{"compound": "Rb2CaHf11N16", "space_group": "P-3m1", "system": "gap: HSE06, wavelength: 589, thickness: 500", "method": "an independent-particle absorption spectrum (r²SCAN, shifted to HSE06's gap)", "theoretical absorption onset relative to the band gap [eV]": 0.62, "refractive index at 589 nm": 2.67, "optical birefringence at 589 nm": 0.317}